With r²SCAN+rVV10 shifted to the HSE06 gap, we obtain for C15H17FN2O2 (P-1) an E_onset (direct absorption, α = 1/μm) of 4.09 eV, a calculated energy difference ΔE (absorption onset minus band gap) of 0.04 eV, an E_onset (direct absorption, α = 10/μm) of 4.11 eV, a linear absorption coefficient (direct transitions, 589 nm) of 0.00 per μm and a theoretical maximum power conversion efficiency of a 0.5 μm thick solar cell from direct absorption of 0.0 %.
With r²SCAN+rVV10, we obtain for Rb2NbCl5F (I4mm) a mean atomic volume of 27 A^3/atom.
With r²SCAN+rVV10, we obtain for monoclinic BaAg2Cs2Cl6 (C2/m) a me* of 0.49 m_e.
With r²SCAN, we obtain for triclinic CuY2Ge4O12 (P-1) a me* of 8.30 m_e.
Calculations on orthorhombic Co3O5B (Pbam) with r²SCAN+U yield a Pugh's ratio B/G of 2.44, a longitudinal sound velocity of 7.38 km s⁻¹, a shear wave velocity of 3.80 km s⁻¹, a Debye sound velocity vD of 4.25 km s⁻¹, a Debye temperature of 604 K and a κL,min of 1.9 W/mK.
Calculations on Zr2Si (P-62m) with r²SCAN yield a Zr 4d projected DOS at the Fermi level (states/eV per Zr atom) of 0.70 and a Si 3p projected DOS at the Fermi level (states/eV per Si atom) of 0.13.
Calculations on trigonal Y2GdN3 (P-3m1) with r²SCAN yield an effective DOS Nv (T = 300 K) of 1.4e+19 cm^-3, a VB1–VB2 splitting in the spin channel of the VBM of 0.00 eV and an energy separation between the spin-up and spin-down valence-band maxima of 0.40 eV.
With r²SCAN, we obtain for SrNiCu2Ga4 (R-3m) an average Bader charge of Sr of 1.35 e, an average Bader charge of Ni of -0.33 e, an average Bader charge of Cu of -0.33 e and an average Bader charge of Ga of -0.09 e.